A neutral Li vacancy in Li3OCl (Pm-3m) was studied in r2SCAN, where its M_tot(with vacancy) − M_tot(pristine) equals 0.98 μ_B.
The neutral O vacancy in pyrochlore La₂Sn₂O₇ was studied in r2SCAN, where its M_tot(with vacancy) − M_tot(pristine) equals 0.00 μ_B.
Within r2SCAN+rVV10, the neutral Se vacancy in Y₂SiSe (I4₁/amd, No. 141) is found to have a M_tot(with vacancy) − M_tot(pristine) of 0.00 μ_B.
Within r2SCAN, the neutral Si vacancy in ordered Ge₀.₅Si₀.₅S₂ (I4̄, No. 82) is found to have a M_tot(with vacancy) − M_tot(pristine) of 0.00 μ_B.
A neutral O vacancy in Ba2SrTeO6 (R-3) was studied in r2SCAN, where its M_tot(with vacancy) − M_tot(pristine) equals 0.00 μ_B.
The neutral S vacancy in SbPS₄ (P1̄, No. 2) was studied in r2SCAN+rVV10, where its M_tot(with vacancy) − M_tot(pristine) equals 0.00 μ_B.
Within r2SCAN, the neutral O vacancy in Cu₃Ru₄O₁₂ (Im3̄, No. 204) is found to have a M_tot(with vacancy) − M_tot(pristine) of -0.11 μ_B.
Within r2SCAN, the neutral N vacancy in MgTaN₂ (R3̄m, No. 166) is found to have a M_tot(with vacancy) − M_tot(pristine) of 0.00 μ_B.
Within r2SCAN, the neutral Ga vacancy in PtZnGa (Pnma, No. 62) is found to have a M_tot(with vacancy) − M_tot(pristine) of 0.00 μ_B.
Within r2SCAN, the neutral Ga vacancy in SrGa₂As₂ (P2/m, No. 10) is found to have a M_tot(with vacancy) − M_tot(pristine) of 0.00 μ_B.
The neutral Te vacancy in Na₃SbTe₃ (P2₁3, No. 198) was studied in r2SCAN+rVV10, where its M_tot(with vacancy) − M_tot(pristine) equals 0.00 μ_B.
Within r2SCAN+U, a neutral V vacancy in TaVO5 (C2/c) is found to have a M_tot(with vacancy) − M_tot(pristine) of 1 μ_B.
A neutral N vacancy in Sc4HfN4 (R-3m) was studied in r2SCAN, where its M_tot(with vacancy) − M_tot(pristine) equals 0.00 μ_B.
Within r2SCAN, the neutral O vacancy in tetragonal SrSnO₃ (I4/mcm, No. 140) is found to have a M_tot(with vacancy) − M_tot(pristine) of 0.00 μ_B.
Within r2SCAN, the neutral Hf vacancy in Ba₂HfTiO₆ (P4mm, No. 99) is found to have a M_tot(with vacancy) − M_tot(pristine) of 2 μ_B.
Within r2SCAN+rVV10, the neutral O vacancy in Tl₄V₂O₇ (P3̄m1, No. 164) is found to have a M_tot(with vacancy) − M_tot(pristine) of 0.00 μ_B.
A neutral O vacancy in Mg3V2O8 (Cmce) was studied in r2SCAN, where its M_tot(with vacancy) − M_tot(pristine) equals 0.00 μ_B.
The neutral O vacancy in CaLaCoNbO₆ (Pc, No. 7) was studied in r2SCAN+U, where its M_tot(with vacancy) − M_tot(pristine) equals 0.00 μ_B.
A neutral Bi vacancy in BiSb2 (P-3m1) was studied in r2SCAN+rVV10, where its M_tot(with vacancy) − M_tot(pristine) equals 0.00 μ_B.
A neutral Te vacancy in Ag2InAlTe4 (I-4) was studied in r2SCAN+rVV10, where its M_tot(with vacancy) − M_tot(pristine) equals 0.00 μ_B.
Within r2SCAN, a neutral O vacancy in K2Na2NbW3O12 (Pmm2) is found to have a M_tot(with vacancy) − M_tot(pristine) of 1.15 μ_B.
A neutral O vacancy in BaSrTa2O7 (Immm) was studied in r2SCAN, where its M_tot(with vacancy) − M_tot(pristine) equals 0.00 μ_B.
Within r2SCAN, the neutral La vacancy in La₂IrCu₃ (R3̄m, No. 166) is found to have a M_tot(with vacancy) − M_tot(pristine) of 0.00 μ_B.
Within r2SCAN, the neutral Al vacancy in ZnGaAlSe₄ (I4̄, No. 82) is found to have a M_tot(with vacancy) − M_tot(pristine) of 3 μ_B.